Compound & Space group & Case & Functional & Mean nearest-neighbour (NN) spacing [Å] & Height difference between the highest and lowest nuclei in the film [Å] & Smallest interatomic separation [Å] \\
\hline
SnS2 & Fd-3m & (001) surface, 10.4 Å film & r2SCAN & 2.525 & 8.306 & 2.466 \\